monoclinic CsK2NpO4 (space group C2/m) by r2SCAN → E_hull 30 meV atom⁻¹, atomization energy per atom 4.69 eV atom⁻¹, crystal density 5.29 g/cm³, DFT+SOC formation energy -2.442 eV atom⁻¹
monoclinic Ba2Nb2O7 (space group C2/m) by r2SCAN → elastic constant C46 15.6 GPa
hexagonal CaAg4Al6 (space group P-6m2) by r2SCAN → shortest Ag–Al bond length 2.61 Å, shortest Ca–Ag bond length 3.34 Å
triclinic RbIn2PuBr6 (space group P1) by r2SCAN+rVV10 → DOS effective mass md* of the conduction band 23 m₀, 300 K effective density of conduction-band states NC 2.7e+21 cm⁻³, separation between the lowest conduction band and the next one of the same spin 0.02 eV, hole DOS effective mass 20 m₀, effective density of states at the valence band edge at 300 K 2.2e+21 cm⁻³, energy separation to the next valence band of the same spin 0.16 eV